DFT results

With DFT-PBEsol, we obtain for Ti2TaNbRu4 in P4/mmm (remark: without LO-TO splitting) a top zone-centre optical mode of 250 cm^-1.
Calculations on CaNiGa6 in No. 123 (at the lattice parameters of CaAuGa6) with DFT-PBEsol yield an average distance from each atom to its closest neighbor of 2.636 Å and an average distance from the Ni site to its 8 nearest neighbors of 2.559 Å.